First-principles data

HNMe2 adsorbed on fluorinated α-Al2O3(0001), with 15.3 bridging F per nm², not dissociated, surface concentration 0.73E14 cm-2 by r2SCAN+rVV10 -> shortest nonbonded distance from adsorbate H to surface F 2.39 Å